Simulation summary

Q: What does optB88-vdW//rev-vdW-DF2 give for the reaction H2* → 2 H* on Mo(110) precovered with 8.0 O per nm² (1.12 nm² cell) (remark: the same calculation in rev-vdW-DF2 missed its lab check on clean surfaces' barriers; getting through the layer probably has a higher barrier; it binds differently on the clean surface)?
A: The change in apparent activation energy relative to the clean surface, both measured from the gas phase is 0.23 eV.

Task: estimate the RPBE//rev-vdW-DF2 result for N2O(ad) → N2(ad) + O(ad) on EtCp/Ru(0001) (EtCp precoverage 1.9 × 10¹⁴ cm⁻²) (in-plane cell area 1.59 nm²) (remark: the barrier may be too high, as the path starts above the reactants' lowest state; the saddle has no imaginary mode on a rigid slab; the saddle is mainly another motion than the bond's breaking; the clean surface's value is doubtful; the clean surface's cell may differ in width).
Answer: change in apparent activation energy relative to the clean surface, both measured from the gas phase 0.68 eV